First-principles data

We ran G0W0 from r2SCAN on BiWSe2 in P-6m2 and found that its G0W0 quasiparticle lifetime of electrons 2 eV above the Fermi level is 18.5 fs, its G0W0 electron inelastic scattering length at 2 eV is 6.1 nm, its G0W0 electron inelastic scattering length at 5 eV is 1.8 nm, its inelastic lifetime τ of 2 eV holes in the G0W0 approximation is 11.3 fs and its G0W0 hole inelastic mean free path at 2 eV is 5.2 nm.
We ran PBEsol, with HSE06's band energies on BiTbO₃ in R3̄ (carriers: electrons) and found that its μ_n from full matrix elements, maximum over axes is 71 cm²/(V s), its basal-plane electron mobility (tetragonal, trigonal or hexagonal crystal) is 27 cm²/(V s), its μ_e along c is 71 cm²/(V s), its electron weighted mobility μ_w (mobility × DOS mass^(3/2)) is 29 cm²/(V s), its τ_m (electrons) is 16 fs and its thermopower magnitude at an electron density of 10¹⁸ cm⁻³ from the same model is 410 uV/K.
We ran HSE on HfBi₂O₄F₂ in I4/mmm and found that its computed smallest valence-to-conduction band separation at the same k-point is 4.57 eV, its calculated density is 9.78 g/cm^3 and its E_hull (compound itself excluded from the hull) is 40 meV per atom.
When CoSr₂SbO₆ in P1̄ is calculated with r2SCAN+U, the splitting between the lowest and next conduction bands at the conduction band minimum is 0.07 eV, the closest approach in energy of the top valence band to the next lower band around the VBM is 0.00 eV, the effective hole mass m_h* along the direction of smallest mass is 1.05 m_0, the hole effective mass in the heaviest direction is 5.28 m_0, the energy separation between the VBM and the opposite-spin valence band edge is 0.00 eV and the energy separation to the next band at the valence band maximum is 0.12 eV.
When Ca3Sc2Ge3O12 in Ia-3d is calculated with r²SCAN, the DOS effective mass of electrons m_de is 0.47 m_0, the density of states effective mass of holes m_dh is 5.21 m_0, the minimum CB to CB+1 separation ΔE_min around the CBM is 1.07 eV, the effective electron mass m_n* in the direction of lowest mass is 0.48 m_0, the effective electron mass m_n* in the direction of largest mass is 0.48 m_0 and the energy of the lowest opposite-spin conduction state above the conduction band minimum is 0.00 eV.
We ran r²SCAN on Y3CO in Fddd and found that its bulk modulus K is 96 GPa.
We ran r²SCAN on Y6Sc7Te14 in R-3 and found that its net magnetic moment μ is 0.00 μB per atom.
When GaAlN2 in I-42d (start: r²SCAN) is calculated with GW (G0W0 from r2SCAN), the computed bandgap energy is 4.72 eV.
We ran r²SCAN on PbCuOSe in I4/mmm and found that its atomic volume is 20.7 Å³/atom.
When Cd₅P₂I₄ in P31m (bands: hse06, direction: fastest, kelvin: 300, field: 100, length: 50) is calculated with ensemble Monte Carlo (on r2SCAN's valleys corrected by HSE06), the peak drift velocity v_p of electrons is 1.10 10⁷ cm/s, the electric field to reach 90% of the maximum electron drift velocity is 31 kV/cm, the field E_p at the maximum of the electron velocity-field characteristic is 40 kV/cm, the drop in electron drift velocity from its peak to its value at twice the peak field is 33 %, the electron v_d (100 kV/cm) is 0.62 10⁷ cm/s and the mean electron energy ⟨E⟩ (F = 100 kV/cm) is 0.737 eV.
When magnesium dihydride in Cmce is calculated with HSE, the computed bandgap energy is 4.73 eV.
When ScAuTe in P4/nmm is calculated with r²SCAN, the heat of formation is -0.95 eV atom⁻¹.
We ran r²SCAN on Al₄NiMgTl₂F₁₈ in P1̄ and found that its calculated density is 4.96 g/cm^3, its E_hull (compound itself excluded from the hull) is -8 meV per atom and its cohesive energy is 4.98 eV atom⁻¹.
When LiFe2AlRh2O8 in P43212 is calculated with r2SCAN+U, the calculated density is 5.56 g/cm^3 and the E_hull (compound itself excluded from the hull) is 12 meV per atom.
We ran HSE on Na2CdSiO4 in Pc (carriers: electrons) and found that its smallest HSE06-calculated vertical energy difference between the electron band and the next band near the CB edge is 2.73 eV.
When a (213̄4) slab of InNaS₂ in R3̄m is calculated with r²SCAN, the surface formation energy is 0.49 J/m2.